DFT results

We ran PBEsol on rescaled r²SCAN geometries on a freestanding 0.72 nm thick membrane with (110) surface orientation, made of Al-Sc compound Al3Sc [#221] (thickness 5 atomic layers, two Al-terminated surfaces, plus an ordered top-side Cl adlayer, areal density 4.2 at./nm², T = 300 K, I ∥ [001]) (remark: not checked against measurements) and found that its ballistic conductance per width (Fermi level shifted by -0.2 eV) is 5.81 G₀/nm, its ballistic conductance per width (Fermi level shifted by -0.1 eV) is 6.35 G₀/nm, its ballistic conductance per width (Fermi level shifted by +0.1 eV) is 5.82 G₀/nm and its ballistic conductance per width (Fermi level shifted by +0.2 eV) is 5.53 G₀/nm.